| Compound | Symmetry | Case | Method | Result | experimental value |
|---|---|---|---|---|---|
| Cu2MgHfSe4 | P-3m1 | - | r²SCAN | magnetic moment per atom 0.00 Bohr magnetons per atom | - |
| tetragonal Y3Si2 | P4/mbm, #127 | wavelength: 633, thickness: 10 | PBE, from the optical spectrum | plasma frequency of the Drude term 2.58 eV | - |
| hexagonal ScWC2 | P6_3/m, #176 | - | GGA-PBEsol | bulk modulus K 265 GPa | - |
| BiSeBr | Pnma | - | r²SCAN+rVV10 | computed bandgap 1.67 eV | optical gap 1.54 eV (light polarised E perpendicular to c) |
| tetragonal LiCuS | P4/nmm, #129 | - | HSE | computed bandgap 2.33 eV | LiCuS (phase not stated): optical gap 2.5 eV (assuming forbidden direct transition, sputtered film, optical transmission and reflection) |
| orthorhombic Ca2Ga2O5 | Ima2, #46 | - | r²SCAN | formation energy -2.63 eV atom⁻¹ | - |
| C11b FeAl2 | - | - | r²SCAN | maximum atomic magnetic moment μ_max 0.91 μB; magnetisation μ_0M 0.00 T; magnitude of the spin polarisation P at the Fermi energy 0.0 %; min(E_non-FM) − E_FM -17 meV per magnetic atom | - |
| tetragonal Cs5KAs2 | P4/mmm, #123 | - | r²SCAN | optical dielectric constant 6.76 | - |
| tetragonal Na4ZnPCl3 | P4/nmm, #129 | - | r²SCAN+rVV10 | formation energy -1.59 eV atom⁻¹ | - |
| orthorhombic H2S | Fmm2, #42 | - | HSE | computed direct band gap 4.75 eV; density 0.89 g/cm^3 | H2S (phase not stated): density 1.217 g/cm³ (78 K) |
| monoclinic ScZr3S6 | C2/m, #12 | - | r²SCAN | integrated solar absorptance A_sol of an optically flat surface 61 %; light transmittance τ_v of a layer of thickness 200 nm under daylight illumination 3 % | - |
| hexagonal Sr2Zn2Br | P6_3/mmc, #194 | - | GGA-PBEsol | density 4.54 g/cm^3; density of states at the Fermi level 0.48 per eV per atom | - |